First-principles data

Crystal  Space group  Functional  Reflectivity for light of wavelength 450 nm [%]  Reflectivity for light of wavelength 550 nm [%]  Reflectivity for light of wavelength 633 nm [%]  Reflectivity for light of wavelength 650 nm [%]
SrPd2Al2  P4/nmm  DFT (r2SCAN)  60  73  69  70